Calculated properties

- AcGaO3 (space group Pm-3m): HSE06 with spin-orbit coupling where it matters, at 300 K electron density-of-states effective mass (HSE06) 0.28 m_0
- Hf₂Zn₃Al (space group Pmm2): DFT-r2SCAN E_form -0.36 eV/atom
- Rh₃Te₂ (space group Cmcm), (110) slab: r²SCAN+rVV10 specific surface energy 0.96 J/m^2
- LaMg₃Ag₂ (space group P6/mmm): DFT-r2SCAN bulk elastic modulus 54 GPa